Simulation summary

Q: What does MACE-MPA-0+D3(BJ) (machine-learned potential) give for a $\mathrm{Zr_{Li}}$ center in Li$_{2}$O (lithium oxide) in Fm-3m (1/32 substitution) (remark: doubtful)?
A: The substitution energy is 2.17 eV.

Task: estimate the MS0 result for the (11-20) surface of KTlAu$_{2}$Te$_{2}$ (potassium thallium gold telluride) in P-3m1 (thickness t = 9.3 Å).
Answer: electron affinity 2.88 eV

Q: What does PET-OMat-S+D3(BJ) (machine-learned potential) give for a two-dimensional (2D) nanosheet of Re$_{2}$SSe$_{2}$Te in P-1 (layer count 1)?
A: The formation energy is -0.28 eV per atom.

Q: What does hybrid DFT (HSE06) give for the (101) surface of Fe$_{5}$Ir intermetallic in P4/mmm (thickness t = 8.0 Å)?
A: The density of states within about 0.2 eV of the Fermi level is 0.332 states/eV per atom, the spin polarisation near the Fermi level is -34.65 % and the largest spin moment on one atom is 3.410 μB.

Q: What does BEEF-vdW give for a $\mathrm{Si_{As}}$ center in Ca$_{2}$ZnNAs in P4/mmm (1/6 substitution) (remark: doubtful: it includes the strain energy of another functional's geometry)?
A: The substitution energy is 1.96 eV.

Q: What does hybrid DFT (HSE06) give for a $\mathrm{Hf_{Zr}}$ center (site 2 of 2) in Zr$_{4}$AuC$_{2}$As in P-6m2 (1/16 substitution)?
A: The density of states within about 0.4 eV of the Fermi level is 0.404 states/eV per atom.

Q: What does r2SCAN+SOC give for LaPdAg$_{2}$In$_{4}$ intermetallic in R-3m?
A: The density of states within about 0.2 eV of the Fermi level is 0.417 states/eV per atom.

Task: estimate the HSE03 result for Mn$_{2}$Fe$_{3}$Ni$_{3}$ intermetallic in P4mm.
Answer: density of states within about 0.4 eV of the Fermi level 0.364 states/eV per atom, spin polarisation near the Fermi level -43.27 % and largest spin moment on one atom 3.897 μB

Task: estimate the mBEEF result for BeZnSe$_{2}$ (beryllium zinc selenide) in Pmc2$_{1}$.
Answer: calculated band gap 3.12 eV

Q: What does PET-OMAD-S (machine-learned potential) give for Zr$_{3}$TaC$_{2}$N$_{2}$ in R-3m (remark: without LO-TO splitting)?
A: The highest zone-center phonon frequency is 661 cm⁻¹.

Q: What does DFT (PBEsol) give for RbKCdSn in Amm2?
A: The shear modulus (Hill average) is 7.70 GPa, the Young's modulus (Hill average) is 19.62 GPa, the Poisson's ratio (Hill average) is 0.273, the longitudinal speed of sound in a polycrystal is 2.535 km/s, the transverse speed of sound in a polycrystal is 1.415 km/s and the elastic Debye temperature is 139.1 K.

Q: What does DD-r2SCANH give for USb$_{2}$O$_{6}$ in C2/m?
A: The calculated widest gap near the Fermi level is 2.926 eV and the calculated gap between filled and empty levels is 2.926 eV.

Task: estimate the hybrid DFT (HSE06) result for the (110) surface of Rb$_{2}$Cd$_{2}$SSe$_{2}$ in C2/m (thickness t = 8.1 Å).
Answer: mean distance to the nearest neighbour 2.731 Å, distance between the film's outermost nuclei 7.302 Å and shortest distance between two atoms 2.421 Å

Task: estimate the DFT (r2SCAN) result for a neutral $\mathrm{V_{Au}}$ center (8-fold site) in Sr$_{4}$Au$_{3}$Bi intermetallic in I4/mmm (32-atom host supercell).
Answer: density of states within about 0.4 eV of the Fermi level 0.503 states/eV per atom

Task: estimate the DFT (r2SCAN) result for Sr$_{2}$Ag$_{3}$GaSn$_{4}$ intermetallic in P-4m2 (remark: doubtful).
Answer: density of states within about 0.4 eV of the Fermi level 0.263 states/eV per atom

Q: What does vdW-DF3-opt1 give for a neutral $\mathrm{Sc_{Sn}}$ center (site 1 of 2) in ScPt$_{12}$Sn$_{3}$ intermetallic in P4/mmm (32-atom host supercell)?
A: The density of states within about 0.4 eV of the Fermi level is 0.492 states/eV per atom.